Al4Sb3As in #215 by r²SCAN => ΔEf -0.3 eV per atom
GeSiO4 in Cmmm by rSCAN (remark: doubtful: it includes the strain energy of another functional's geometry) => ΔEf -2.4 eV per atom
SnGeSi5C5 in #8 by LDA (remark: doubtful: it includes the strain energy of another functional's geometry) => ΔEf 0.6 eV per atom
LaBi3 in Pm-3m by LDA => ΔEf -0.6 eV per atom
NaLiCO3 in #12 by PBEsol => ΔEf -1.8 eV per atom
1T-VTe2 in P-3m1, sheet, 1 layer by MACE-MPA-0 (machine-learned potential) (remark: doubtful: it includes the strain energy of another functional's geometry) => ΔEf -0.3 eV per atom
Sc2InN3 in #47 by PBEsol => ΔEf -1.3 eV per atom
2H-WSSe in P63mc by PBE+D3(BJ) => ΔEf -0.7 eV per atom
Ta2O5 in #59 by PBEsol => ΔEf -2.9 eV per atom; vs experimental value: Ta2O5 (phase not stated): formation enthalpy -2050 kJ/mol (293 K)
Zn2Al3CrS8 in R-3m by r2SCAN+rVV10 (remark: doubtful: it includes the strain energy of another functional's geometry) => ΔEf -1.2 eV per atom
L10 NiFe by PW91 (remark: doubtful: it includes the strain energy of another functional's geometry) => ΔEf -0.1 eV per atom
SrPbSiGeO6 in Pmmm by PBEsol => ΔEf -2.1 eV per atom